Simulation summary

1. Rb2CaMgSb2 [P-4m2]: DFT (PBEsol) C33 31.98 GPa, C44 8.41 GPa, polycrystalline Poisson's ratio ν (Hill average) 0.261, longitudinal acoustic velocity (polycrystalline average) 3.181 km/s, speed of sound (shear waves, polycrystal) 1.808 km/s, Debye temperature from elastic constants 180.9 K